According to r2SCAN+rVV10, a slab model of the monoclinic HfO2 (-101) surface (P21/c, free-standing, 8 cation layers) (1x2 slab supercell without adsorbates) (remark: not checked against measurements) has an interlayer separation Δz between cation planes 1 and 2 (plane 1 at the surface, two-face average) of 1.782 Å, an interlayer separation Δz between cation planes 2 and 3 (plane 1 at the surface, two-face average) of 1.949 Å, an interlayer separation Δz between cation planes 3 and 4 (plane 1 at the surface, two-face average) of 1.983 Å and an interlayer separation Δz between cation planes 4 and 5 (plane 1 at the surface, two-face average) of 1.941 Å.
At the r2SCAN level, gallium nitride (GaN) in P63mc (wurtzite, uniaxial tension along [10-11], all other stress components relaxed) shows a ΔV/V_0 at 1% tensile strain of 0.5 %, a ΔV/V_0 at 2.5% tensile strain of 1.1 %, a ΔV/V_0 at 5% tensile strain of 2.3 %, a ΔV/V_0 at 7.5% tensile strain of 3.4 %, a ΔV/V_0 at 10% tensile strain of 4.7 % and a ΔV/V_0 at 12.5% tensile strain of 6.0 %.
According to transition-state theory on HSE06-D3(BJ)//r2SCAN+rVV10, the reaction MoOF4 → MoOF3* + F* (opening one of the surface's Si-O bonds) on methylated amorphous SiO2 as a model for SiOCH, with 2.8 Si–CH3 nm⁻² and 1.4 OH nm⁻² (1.45 nm² supercell, gas pressure 10 Pa) (remark: r2SCAN+rVV10 missed its lab check on sticking probabilities; a higher saddle may lie on the way; one patch of a glass that a learned potential made; the slab may have a lower form; with estimated vibrations) has a common logarithm of the forward reaction rate coefficient (per second, from the adsorbed state) at 250 °C of 2.4.
At the rev-vdW-DF2 level, pyridine adsorbate on a bare W(110) slab (associative (non-dissociative) adsorption at 0.88 nm⁻²) shows a closest bonding distance of adsorbate N to surface W of 2.09 Å.
At the r2SCAN+rVV10 level, the reaction SiCl2(g) + H* → SiHCl2* (insertion in a surface bond) at a surface Si atom on hydrogen-covered silicon (110) surface (cell cross-section 1.25 nm² parallel to the surface) (remark: not checked against measurements) shows an E_ads of the unreacted molecule (negative = bound) of -0.52 eV and an E(product) − E(separated reactants) of -1.92 eV.
According to r2SCAN-D4//PBE0-D3(BJ), the gas-phase reaction TaH → Ta + H (remark: not checked against measurements; spin-orbit coupling is treated only roughly; a ground state's spin is unsure) has a bond dissociation enthalpy at 298 K of 248.6 kJ mol⁻¹.
According to rev-vdW-DF2, a PF3 overlayer on the Si-terminated (011) face of IrSi (b < a < c axis setting) (1.57 nm² of surface per periodic cell) (remark: the surface itself rearranges; at best metastable in rev-vdW-DF2; a forced packing, past saturation; lies above a mixture of thinner and denser layers in rev-vdW-DF2) has a work function Φ at 5.7 nm⁻² of 5.44 eV and a Δq_Bader per adsorbate (mean, negative for electron gain) at 5.7 nm⁻² of 0.04 e.
At the CCSD(T)//ωB97X-D3(BJ) level, the gas-phase dissociative electron attachment e⁻ + SiF3(OEt) → SiF2(OEt)⁻ + F (remark: not checked against measurements) shows a thermodynamic threshold energy at 0 K of 5.06 eV.
According to B3LYP-D4/C-PCM, the third transition state in the aqueous cleavage of the Si-O bond of Si(OH)2F-OSiH3 (a cluster model of SiO2) by acetic acid (3 further explicit waters, etchant at 1 mol/L, associative path; at this point: Si-O breaks) has a Si–O(leaving group) distance of 2.277 Å and a magnitude of the imaginary wavenumber of 153 cm^-1.
At the r2SCAN+rVV10 level, Sb single atom on free-standing 1H-phase MoS2 monolayer with one Nb dopant occupying one Mo site (at the highest point of the minimum-energy path through the sheet) shows a minimum Sb–Nb distance of 2.70 Å and an energy penalty for distorting the sheet of 8.20 eV.
According to ωB97M-V//ωB97X-D3(BJ), the gas-phase dissociation Ir(EtCp)(CO)2⁺ → Ir(CO)2⁺ + EtCp (remark: not checked against measurements; a ground state's spin is unsure) has a 0 K dissociation energy of 5.38 eV.
According to binary-encounter-Bethe (BEB) theory on Hartree-Fock orbitals with an ωB97M-V threshold, gaseous PbO (name: lead monoxide) (remark: not checked against measurements; its ionization threshold is unsure; too low, as an outer core shell is left out) has a maximum of the total ionization cross section σ_ion(E) for electron collisions of 5.93 Å² and an electron energy at the peak of the ionisation cross section of 66 eV.
According to scalar-relativistic CCSD(T), an isolated system of one neutral helium atom and one neutral tellurium atom (lowest state found, impact parameter b = 0, vs. E_cm) (remark: not checked against measurements) has a minimum interatomic separation R_min in a collision at 1 eV of 2.070 Å, a minimum interatomic separation R_min in a collision at 3 eV of 1.495 Å, a minimum interatomic separation R_min in a collision at 10 eV of 1.177 Å, a minimum interatomic separation R_min in a collision at 30 eV of 0.938 Å, a minimum interatomic separation R_min in a collision at 100 eV of 0.685 Å and a minimum interatomic separation R_min in a collision at 300 eV of 0.4651 Å.
At the DD-PBE0 level, the N dopant at the O site of amorphous In-Ga-O with cation ratio In:Ga = 1:1 (O site, pre-defect bonds 1.90/1.92 Å to Ga and 2.24 Å to In, E_F = E_C, vs. ½N2 and ½O2) (remark: a learned potential made the glass; not checked against measurements, and a related check on crystals missed; one site in one model; may include the glass's own relaxation; includes a lasting rearrangement of the glass) shows an E_form, charge state +1 of 5.24 eV.
According to DD-PBE0, interstitial H in amorphous In-Ga-Zn oxide (In:Ga:Zn = 1:4:1) (mean over sites) (remark: a learned potential made the glass; not checked against measurements; leaves out levels buried in the valence band, so may be too shallow; some of its traps are shallow in r2SCAN, and may ionise in a larger cell) has a filled Kohn-Sham defect level relative to the conduction band minimum (charge -1, as a hydroxyl beside two trapped electrons) of -2.33 eV.
At the CCSD(T)//ωB97X-D3(BJ) level, the gas-phase electron-impact dissociative ionization e + H2O2 → OH⁺ + OH + 2e (parent molecule: hydrogen peroxide) shows a thermodynamic threshold energy at 0 K of 14.96 eV.
According to r2SCAN+rVV10+SOC, substitutional Pb on the B site (Pb_B) in freestanding monolayer h-BN (remark: such values missed their lab check) has an E(+1/0) - E_VBM of -0.34 eV, a (+1/0) charge transition level relative to the vacuum level of -6.38 eV, an E(0/−1) - E_VBM of 1.68 eV and a (0/-1) charge transition level relative to the vacuum level of -4.36 eV.
At the r2SCAN-D4//ωB97X-D3(BJ) level, the gas-phase dissociative electron attachment e⁻ + Ti(OiPr)3 → Ti(OiPr)2 + OiPr⁻ (remark: not checked against measurements) shows a thermodynamic threshold energy at 0 K of 2.99 eV.
According to r2SCAN with HSE06 band edges, Zn incorporated on the Zr sublattice in zirconia (ZrO2) in P42/nmc (chemical potentials referenced to the elemental phases) (remark: not checked against measurements) has a formation energy with the Fermi level at midgap of 7.22 eV and a favoured charge state with the Fermi energy at the middle of the band gap of -2 e.
According to HSE06 ΔSCF on r2SCAN+rVV10 geometries, a C atom (in C6H19N2Si, which has no bond to the surface; bonded to 3 H and Si; C-Si 1.85 Å) of reacted SiMe2(NMe2)2 (turned into C6H19N2Si (with H from the slab, with no bond to the surface)) on hydroxylated anatase TiO2(001), with 4.7 terminal OH per nm² (coverage 0.78 per nm²) (remark: its lab check passed, but had no case like this; the real surface's full reconstruction is left out; other products may be lower) has a C 1s core-level binding energy (CLBE, from the surface's pre-adsorption vacuum level, aligned to one measured peak) of 290.52 eV.
According to ωB97M-V//ωB97X-D3(BJ), the gas-phase dissociation GeH3Et → GeH2Et + H (remark: not checked against measurements) has a dissociation energy at 0 K of 3.57 eV.
According to ωB97X-D3(BJ), gaseous Hf(SiCl3)Cl3⁻ (doublet, anion of: trichloro(trichlorosilyl)hafnium) has a lowest net Hirshfeld spin on a single-atom chlorine ligand of the hafnium center of 0.03 and a max. Hirshfeld spin on one terminal Cl atom at the central Hf of 0.04.
According to scalar-relativistic ωB97M-V, an isolated pair of neutral Si and Rh atoms (lowest electronic state found, head-on collision, by centre-of-mass energy) (remark: not checked against measurements) has a minimum interatomic separation R_min in a collision at 1000 eV of 0.528 Å and a minimum interatomic separation R_min in a collision at 3000 eV of 0.358 Å.
At the r2SCAN ΔSCF level, a Zn atom (neighbours O at 1.96, 1.96, 2.00, 2.14 and 2.34 Å; nearest metal Ga at 2.80 Å; 3.02 Å from the defect) at interstitial H (charge +1; as a hydroxyl; nearest metals Zn at 2.4 Å, In at 2.7 Å, Zn at 2.9 Å, Ga at 3.0 Å and Zn at 3.0 Å) in amorphous InGaZnO4 (cooled at 3 K/ps) (remark: not checked against measurements; a learned potential made the glass; includes a lasting rearrangement of the glass; without the cell's charged background, about 0.2 eV higher per unit of positive charge) shows a XPS chemical shift ΔE_b of the Zn 2p level relative to its mean in the defect-free film of -0.18 eV.